| formula | space group | case | functional | remark | formation energy [eV] |
|---|---|---|---|---|---|
| Sn2S2SeTe | P1, #1 | neutral vacancy on the Se sublattice (site 1 of 2), relative to the pure elements, supercell of 24 atoms | vdW-DF2 | doubtful: it includes the strain energy of another functional's geometry | 0.4 |